r2SCAN+SOC gives TaV₂W₂Si₁₀ in No. 139 a formation energy of -0.35 eV atom⁻¹.